compound; symmetry; case; functional; remark; result
Sc4ZrAg; P4/mmm; (110) surface, 9.0 Å film; GGA-PBEsol; -; D(E) averaged from about 0.2 eV below to about 0.2 eV above EF 1.688 states/eV per atom
tetragonal Ti₂Ga₅; P4/mbm; (1 0 0) facet, 13.6 Å thick film; r2SCAN+SOC; doubtful: it includes the strain energy of another functional's geometry; surface energy σ 1.65 J/m^2
ordered GeS₁.₅Te₀.₅; -; two-dimensional crystal; r²SCAN; -; heat of formation -0.13 eV per atom
tetragonal Fe₄CoNi₁₅; P4/mmm; -; SevenNet-0 (machine-learned potential); -; bulk modulus B 178 GPa
monoclinic In₃PAs₂; P2₁; neutral indium-site vacancy (site 2 of 3), 24-atom host supercell, chemical potentials taken from the elemental phases; PET-OMat-S+D3(BJ) (machine-learned potential); -; E_f 3.60 eV
Ba2CuGe3; Fmmm; -; HSE12; -; D(E) averaged from about 0.4 eV below to about 0.4 eV above EF 0.173 states/eV per atom
WMo3Se6Te2; Pm; neutral Te vacancy (next to 2 Mo and 1 W), 24-atom cell; r2SCAN+rVV10; -; "average outward displacement of the defect's nearest neighbors -0.091 Å; displacement d_max of the most displaced host atom 0.111 Å"
trigonal Hf₂Sn₃S₁₀; P3̄m1; neutral hafnium-site vacancy, 45-atom host supercell, chemical potentials taken from the elemental phases; TM; doubtful: it includes the strain energy of another functional's geometry; E_f 7.10 eV